Simulation summary

| compound | space group | system | functional | remark | result |
|---|---|---|---|---|---|
| kesterite Cu2GeTe4Zn | - | point defect Ni_Cu (site 2 of 2), substituted fraction x = 1/10 | PBEsol+DMFT | - | largest long-lived d-shell local moment in the paramagnetic state 0.736 μB; max. instantaneous d moment 1.033 μB |
| CuO8P2Sr2 | C2/m | neutral point defect Vac_P, 26 atoms/cell | PBEsol+DMFT | not the ground state | largest long-lived d-shell local moment in the paramagnetic state 0.858 μB; max. instantaneous d moment 0.941 μB |
| In3Mg2S8Ti | R-3m | point defect Bi_Mg, substituted fraction x = 1/4 | PBEsol+DMFT | - | largest long-lived d-shell local moment in the paramagnetic state 1.101 μB; max. instantaneous d moment 1.672 μB |
| Y2Fe3Al | P63/mmc | (10-10) surface, 8.9 Å film | PBEsol+DMFT | - | largest long-lived d-shell local moment in the paramagnetic state 2.235 μB; max. instantaneous d moment 2.536 μB |
| B2FeW2 | P4/mbm | point defect C_B, substituted fraction x = 1/12 | PBEsol+DMFT | - | largest long-lived d-shell local moment in the paramagnetic state 1.445 μB; max. instantaneous d moment 2.102 μB |
| Co2LiO4 | Fd-3m | neutral point defect Co_Li, 28 atoms/cell | PBEsol+DMFT | - | largest long-lived d-shell local moment in the paramagnetic state 2.773 μB; max. instantaneous d moment 2.822 μB |
| Al4NbZr | F-43m | neutral point defect Vac_Nb, 24 atoms/cell | PBEsol+DMFT | - | largest long-lived d-shell local moment in the paramagnetic state 0.128 μB; max. instantaneous d moment 1.745 μB |
| Al4Co4Ru2TiW | Pmm2 | - | PBEsol+DMFT | - | largest long-lived d-shell local moment in the paramagnetic state 0.590 μB; max. instantaneous d moment 1.567 μB; quasiparticle mass renormalization 1.524 |